GGA-PBEsol run on CsTlSe in P4/nmm (remark: doubtful) finished: hole eff. mass (directional harmonic avg.) = 1.219 mₑ
HSE06+D3(BJ) run on Cl2 Mg2 S1 in P-3m1 (remark: doubtful) finished: hole eff. mass (directional harmonic avg.) = 0.634 mₑ
GGA-PBEsol run on Ba4Se3Te in I4/mmm finished: hole eff. mass (directional harmonic avg.) = 0.427 mₑ, shear modulus (VRH average) = 21.27 GPa, Young's modulus (Voigt–Reuss–Hill average) = 53.70 GPa, C11 = 88.04 GPa, C12 = 11.93 GPa
SCAN+rVV10 run on Cl1 K1 Li2 Se1 in I4mm finished: hole eff. mass (directional harmonic avg.) = 1.427 mₑ
GGA-PBEsol run on Ga5 P4 Sb1 in Imm2 finished: hole eff. mass (directional harmonic avg.) = 0.272 mₑ, shear modulus (VRH average) = 47.59 GPa, Young's modulus (Voigt–Reuss–Hill average) = 118.2 GPa, Poisson's ratio (Voigt–Reuss–Hill average) = 0.241, empirical-model Hv = 7.187 GPa
SCAN run on RbZnSbI6 in P312 (remark: doubtful) finished: hole eff. mass (directional harmonic avg.) = 3.016 mₑ
rVV10 run on Br1 I7 O2 Te2 in P1 (remark: doubtful) finished: hole eff. mass (directional harmonic avg.) = 0.763 mₑ
TASK run on Mg3BN3 in P4/mmm (remark: doubtful) finished: hole eff. mass (directional harmonic avg.) = 0.869 mₑ
r²SCAN+D3(BJ) run on In2 Sb2 Se5 Te1 in Pm finished: hole eff. mass (directional harmonic avg.) = 0.529 mₑ, highest Γ-point phonon frequency of the simulation cell = 202.2 cm⁻¹, formation energy referenced to the R3m phases of InSbTe3 and InSbSe3 = 20.92 meV atom⁻¹
GGA-PBEsol run on CsK3Au2Bi2 in Pm (remark: doubtful) finished: hole eff. mass (directional harmonic avg.) = 1.680 mₑ
r²SCAN+D3(BJ) run on Ga2 Mg1 Se4 in I-4 finished: hole eff. mass (directional harmonic avg.) = 0.973 mₑ
GAM run on Hf1 N2 Zn1 in R-3m finished: hole eff. mass (directional harmonic avg.) = 0.633 mₑ, C11 = 390.1 GPa, C12 = 110.1 GPa, C13 = 72.94 GPa, C33 = 290.1 GPa
GGA-PBEsol run on Cs2 Sb1 Te4 Y1 in P2/m finished: hole eff. mass (directional harmonic avg.) = 0.332 mₑ, shear modulus (VRH average) = 16.22 GPa, Young's modulus (Voigt–Reuss–Hill average) = 41.01 GPa, Poisson's ratio (Voigt–Reuss–Hill average) = 0.264, longitudinal sound velocity vl (polycrystalline) = 3.068 km/s
vdW-DF2 run on Br4 Cl2 Cs3 Rb3 in C2 (remark: doubtful) finished: hole eff. mass (directional harmonic avg.) = 1.848 mₑ
GGA-PBEsol run on Ag1 Cs1 F6 Fr1 Ga1 in F-43m (remark: doubtful) finished: hole eff. mass (directional harmonic avg.) = 2.226 mₑ
LDA run on Al2 B1 Ga4 P7 in R3m finished: hole eff. mass (directional harmonic avg.) = 0.254 mₑ
MGGAC run on Mg1 Pb2 S2 Se1 in I4/mmm finished: hole eff. mass (directional harmonic avg.) = 0.519 mₑ, optical transition energy (median) = 4.332 eV
GGA-PBEsol run on Al1 In1 Sb4 Sc2 in R3m finished: hole eff. mass (directional harmonic avg.) = 0.227 mₑ
r²SCAN run on Be2 Cd3 S1 Se4 in R3m finished: hole eff. mass (directional harmonic avg.) = 0.428 mₑ
vdW-DF run on F5 In1 Zr1 in Imm2 finished: hole eff. mass (directional harmonic avg.) = 1.391 mₑ
r²SCAN run on Cl2 Cs2 F4 Te1 in I4/mmm finished: hole eff. mass (directional harmonic avg.) = 2.766 mₑ
rVV10 run on H1 Se2 Ta1 in R3m finished: hole eff. mass (directional harmonic avg.) = 1.275 mₑ, shear modulus (VRH average) = 30.10 GPa, Young's modulus (Voigt–Reuss–Hill average) = 75.84 GPa, C11 = 185.2 GPa, C12 = 55.84 GPa
r²SCAN run on Cs1 K1 S1 in P4/nmm finished: hole eff. mass (directional harmonic avg.) = 1.857 mₑ
optPBE-vdW run on Sr2MnPbTe4 in P2/m finished: hole eff. mass (directional harmonic avg.) = 0.385 mₑ, maximum local spin moment = 4.339 μB